Formula	Space group	Method	Formation enthalpy [eV per atom]	measured
Sc4SeS2	R-3m, No. 166	r2SCAN	-1.73	-
Mg3SbN	Pm-3m	r²SCAN+rVV10	-0.78	-
TlGeCl3	P2_1/m, No. 11	r²SCAN+rVV10	-1.10	-
CaIrGe2	Cmcm	rev-vdW-DF2	-0.59	-
Nb4S9	R3m, No. 160	r²SCAN+D4	-1.05	-
Cs3Ba2Ca8Ge4As2	I4/mmm, No. 139	r²SCAN+rVV10	-0.77	-
Na4Se2S	P4_2/mcm, No. 132	r2SCAN	-1.01	-
ScAl(BO3)2	R-3, No. 148	r2SCAN	-3.12	-
Hf2TiVTe2	P4mm	r²SCAN+D4	-0.50	-
Ag2Ta6N5	P-3m1, No. 164	LDA	-1.08	-
Sb	Pm-3m	r²SCAN+D4	0.05	Sb (amorphous, IV, explosive): formation enthalpy = 2.54 kcal/mol, or 0.11 eV/atom (298 K, relative to crystalline Sb III)
Tl4Ba3V2O8TeBr2	P-3m1, No. 164	r2SCAN	-2.21	-
Sr2CaSiO5	P4/ncc, No. 130	r2SCAN	-3.23	-
Tl5Nb4Se8	Pm	r²SCAN+rVV10	-0.79	-
LiCaMgSiN3	C2/m, No. 12	HSEsol	-1.12	-
W5CuC4	P-6m2	r2SCAN	0.02	-